Simulation summary

Within r2SCAN, from the optical spectrum, MgPdSr (P4/nmm) is found to have a conduction-electron plasma energy of 3.96 eV.